Calculated properties

Crystal	Symmetry	Case	Functional	Remark	Result
ordered Rb0.5K0.5Br	R-3m	-	AFQMC	-	cohesive energy Ec 3.107 eV per atom
YbPd2Si2	I4/mmm	on the lattice of YbNi2Si2	DFT-PBEsol	-	electronic DOS in a window of about ±0.2 eV centered on the Fermi energy 0.538 states/eV per atom
Sc-Cu-In compound ScCu4In	F-43m	-	DFT-PBEsol	-	volume per atom 14.2 Å³ per atom
La2Cr2O3Se2	I4/mmm	-	PBEsol+DMFT	not the ground state	largest screened d-shell local moment in the paramagnetic phase 3.834 Bohr magnetons; maximum instantaneous local moment of a d shell 3.903 Bohr magnetons
AsS2	C2/m	-	HSE06+D3(BJ)	-	computed bandgap energy 1.36 eV
Cd2SnO4 (cadmium tin oxide)	Pbam	under biaxial strain of -1.2% in the (100) plane	evGW@r2SCAN	-	computed bandgap energy 2.09 eV
Mg-Mo-Pt compound MgMo2Pt3	P4/mmm	-	DFT-PBEsol	-	K0 222 GPa
ZrTaNb2N4 (zirconium tantalum niobium nitride)	P4mm	-	DFT (LDA)	-	electronic DOS in a window of about ±0.2 eV centered on the Fermi energy 0.427 states/eV per atom